Computed values

interstitial H in amorphous InGaZnO$_4$ (cooling rate of 3 × 10¹² K/s), sample #8, 168 atoms by HISS + transition-state theory with r²SCAN prefactors (remark: a learned potential made the glass; the activation energy is too high, to judge by measurements) => E$_a$ from an Arrhenius fit of the defect diffusivity over 100–400 °C, charge state +1 1.20 eV, Arrhenius pre-exponential of the diffusivity as log10(D$_0$ in cm²/s), q = +1, T = 100–400 °C -2.2
H interstitial in 2:1:1 (In:Ga:Zn) amorphous In-Ga-Zn oxide, sample #3, 171 atoms by HSE06 + transition-state theory with r²SCAN prefactors (remark: a learned potential made the glass; the activation energy is too high, to judge by measurements) => E$_a$ from an Arrhenius fit of the defect diffusivity over 100–400 °C, charge state +1 1.45 eV, Arrhenius pre-exponential of the diffusivity as log10(D$_0$ in cm²/s), q = +1, T = 100–400 °C -0.1
an O vacancy in amorphous In-Ga-Zn oxide (In:Ga:Zn = 2:3:1), 174-atom sample no. 8 by r²SCAN + transition-state theory (remark: a learned potential made the glass; not checked against measurements; corrected for the glass's own relaxation) => E$_a$ from an Arrhenius fit of the defect diffusivity over 100–400 °C, charge state +2 1.14 eV, Arrhenius pre-exponential of the diffusivity as log10(D$_0$ in cm²/s), q = +2, T = 100–400 °C -2.3
H interstitial in 5:1:6 (In:Ga:Zn) amorphous In-Ga-Zn oxide, mean value over samples by HSE06 + transition-state theory with r²SCAN prefactors (remark: a learned potential made the glass; the activation energy is too high, to judge by measurements) => E$_a$ from an Arrhenius fit of the defect diffusivity over 100–400 °C, charge state +1 1.06 eV
an O vacancy in amorphous In-Zn oxide (In:Zn = 1:2), 156-atom sample no. 1 by r²SCAN + transition-state theory (remark: a learned potential made the glass; not checked against measurements) => E$_a$ from an Arrhenius fit of the defect diffusivity over 100–400 °C, charge state +2 1.49 eV, Arrhenius pre-exponential of the diffusivity as log10(D$_0$ in cm²/s), q = +2, T = 100–400 °C -1.1
an O vacancy in amorphous In-Ga-Zn oxide (In:Ga:Zn = 3:2:1), 174-atom sample no. 1 by HISS + transition-state theory with r²SCAN prefactors (remark: a learned potential made the glass; not checked against measurements; the highest saddle's energy is only estimated) => E$_a$ from an Arrhenius fit of the defect diffusivity over 100–400 °C, charge state +2 1.85 eV, Arrhenius pre-exponential of the diffusivity as log10(D$_0$ in cm²/s), q = +2, T = 100–400 °C 0.0
H_i defect in amorphous In-Ga oxide, cation ratio In:Ga = 1:1, mean value over samples by r²SCAN + transition-state theory (remark: a learned potential made the glass; the activation energy is too high, to judge by measurements) => E$_a$ from an Arrhenius fit of the defect diffusivity over 100–400 °C, charge state +1 1.36 eV
interstitial hydrogen in amorphous In$_2$O$_3$, sample #6, 180 atoms by HSE06 + transition-state theory with r²SCAN prefactors (remark: a learned potential made the glass; the activation energy is too high, to judge by measurements) => E$_a$ from an Arrhenius fit of the defect diffusivity over 100–400 °C, charge state +1 1.32 eV, Arrhenius pre-exponential of the diffusivity as log10(D$_0$ in cm²/s), q = +1, T = 100–400 °C -1.5
H interstitial in 2:1:2 (In:Ga:Zn) amorphous In-Ga-Zn oxide, sample #5, 161 atoms by HSE06 + transition-state theory with r²SCAN prefactors (remark: a learned potential made the glass; the activation energy is too high, to judge by measurements) => E$_a$ from an Arrhenius fit of the defect diffusivity over 100–400 °C, charge state +1 1.39 eV, Arrhenius pre-exponential of the diffusivity as log10(D$_0$ in cm²/s), q = +1, T = 100–400 °C -1.6
interstitial H in amorphous Ga-Zn oxide (Ga:Zn = 1:1), mean over samples by HSE06 (relaxed in HSE06) + transition-state theory with r²SCAN prefactors (remark: a learned potential made the glass; the activation energy is too high, to judge by measurements) => E$_a$ from an Arrhenius fit of the defect diffusivity over 100–400 °C, charge state +1 1.19 eV
an O vacancy in amorphous In-Ga oxide (In:Ga = 2:1), 180-atom sample no. 8 by DD-PBE0 + transition-state theory with r²SCAN prefactors (remark: a learned potential made the glass; not checked against measurements; the highest saddle's energy is only estimated) => E$_a$ from an Arrhenius fit of the defect diffusivity over 100–400 °C, charge state +2 1.20 eV, Arrhenius pre-exponential of the diffusivity as log10(D$_0$ in cm²/s), q = +2, T = 100–400 °C -1.5
V_O in a-In-Zn-O (In:Zn = 1:3), sample #2, 153 atoms by DD-PBE0 + transition-state theory with r²SCAN prefactors (remark: a learned potential made the glass; not checked against measurements) => E$_a$ from an Arrhenius fit of the defect diffusivity over 100–400 °C, charge state +2 1.49 eV, Arrhenius pre-exponential of the diffusivity as log10(D$_0$ in cm²/s), q = +2, T = 100–400 °C -0.5
interstitial H in amorphous In-Ga oxide (In:Ga = 3:1), 180-atom sample no. 4 by DD-PBE0 + transition-state theory with r²SCAN prefactors (remark: a learned potential made the glass; the activation energy is too high, to judge by measurements) => E$_a$ from an Arrhenius fit of the defect diffusivity over 100–400 °C, charge state +1 0.98 eV, Arrhenius pre-exponential of the diffusivity as log10(D$_0$ in cm²/s), q = +1, T = 100–400 °C -2.1
V_O in a-In-Zn-O (In:Zn = 5:1), sample #3, 174 atoms by HSE06 + transition-state theory with r²SCAN prefactors (remark: a learned potential made the glass; not checked against measurements; corrected for the glass's own relaxation) => E$_a$ from an Arrhenius fit of the defect diffusivity over 100–400 °C, charge state +2 1.39 eV, Arrhenius pre-exponential of the diffusivity as log10(D$_0$ in cm²/s), q = +2, T = 100–400 °C -0.4
interstitial hydrogen in amorphous Ga$_2$O$_3$, sample #8, 180 atoms by HSE06 + transition-state theory with r²SCAN prefactors (remark: a learned potential made the glass; the activation energy is too high, to judge by measurements) => E$_a$ from an Arrhenius fit of the defect diffusivity over 100–400 °C, charge state +1 1.28 eV, Arrhenius pre-exponential of the diffusivity as log10(D$_0$ in cm²/s), q = +1, T = 100–400 °C -1.8
H interstitial in 3:1:2 (In:Sn:Zn) amorphous In-Sn-Zn oxide, sample #4, 145 atoms by r²SCAN + transition-state theory (remark: a learned potential made the glass; the activation energy is too high, to judge by measurements) => E$_a$ from an Arrhenius fit of the defect diffusivity over 100–400 °C, charge state +1 1.05 eV, Arrhenius pre-exponential of the diffusivity as log10(D$_0$ in cm²/s), q = +1, T = 100–400 °C -2.2
H interstitial in 2:1:3 (In:Ga:Zn) amorphous In-Ga-Zn oxide, sample #3, 162 atoms by HSE06 (relaxed in HSE06) + transition-state theory with r²SCAN prefactors (remark: a learned potential made the glass; the activation energy is too high, to judge by measurements) => E$_a$ from an Arrhenius fit of the defect diffusivity over 100–400 °C, charge state +1 1.21 eV, Arrhenius pre-exponential of the diffusivity as log10(D$_0$ in cm²/s), q = +1, T = 100–400 °C -1.2
interstitial H in amorphous In-Ga-Zn oxide (In:Ga:Zn = 3:1:1), 168-atom sample no. 3 by HISS + transition-state theory with r²SCAN prefactors (remark: a learned potential made the glass; the activation energy is too high, to judge by measurements; corrected for the glass's own relaxation) => E$_a$ from an Arrhenius fit of the defect diffusivity over 100–400 °C, charge state +1 1.43 eV, Arrhenius pre-exponential of the diffusivity as log10(D$_0$ in cm²/s), q = +1, T = 100–400 °C -0.5
interstitial H in amorphous In-Zn oxide (In:Zn = 2:1), 168-atom sample no. 5 by HSE06 + transition-state theory with r²SCAN prefactors (remark: a learned potential made the glass; the activation energy is too high, to judge by measurements) => E$_a$ from an Arrhenius fit of the defect diffusivity over 100–400 °C, charge state +1 1.36 eV, Arrhenius pre-exponential of the diffusivity as log10(D$_0$ in cm²/s), q = +1, T = 100–400 °C -1.0
vacant O site in amorphous In–Ga–Zn oxide (In:Ga:Zn = 1:1:4), sample #1, 156 atoms by r²SCAN + transition-state theory (remark: a learned potential made the glass; not checked against measurements) => E$_a$ from an Arrhenius fit of the defect diffusivity over 100–400 °C, charge state +2 1.53 eV, Arrhenius pre-exponential of the diffusivity as log10(D$_0$ in cm²/s), q = +2, T = 100–400 °C -1.7
V_O in a-Ga-Zn-O (Ga:Zn = 2:1), sample #5, 168 atoms by DD-PBE0 + transition-state theory with r²SCAN prefactors (remark: a learned potential made the glass; not checked against measurements; a lower path may be missing) => E$_a$ from an Arrhenius fit of the defect diffusivity over 100–400 °C, charge state +2 1.46 eV, Arrhenius pre-exponential of the diffusivity as log10(D$_0$ in cm²/s), q = +2, T = 100–400 °C -2.6
H_i defect in amorphous Ga-Zn oxide, cation ratio Ga:Zn = 1:5, sample #4, 150 atoms by DD-PBE0 + transition-state theory with r²SCAN prefactors (remark: a learned potential made the glass; the activation energy is too high, to judge by measurements; the highest saddle's energy is only estimated) => E$_a$ from an Arrhenius fit of the defect diffusivity over 100–400 °C, charge state +1 1.04 eV, Arrhenius pre-exponential of the diffusivity as log10(D$_0$ in cm²/s), q = +1, T = 100–400 °C -1.5
vacant O site in amorphous In–Ga–Zn oxide (In:Ga:Zn = 3:1:2), sample #3, 168 atoms by HISS + transition-state theory with r²SCAN prefactors (remark: a learned potential made the glass; not checked against measurements; the highest saddle's energy is only estimated; corrected for the glass's own relaxation) => E$_a$ from an Arrhenius fit of the defect diffusivity over 100–400 °C, charge state +2 1.66 eV, Arrhenius pre-exponential of the diffusivity as log10(D$_0$ in cm²/s), q = +2, T = 100–400 °C -0.7
H interstitial in 4:2:3 (In:Ga:Zn) amorphous In-Ga-Zn oxide, mean value over samples by HISS + transition-state theory with r²SCAN prefactors (remark: a learned potential made the glass; the activation energy is too high, to judge by measurements) => E$_a$ from an Arrhenius fit of the defect diffusivity over 100–400 °C, charge state +1 1.51 eV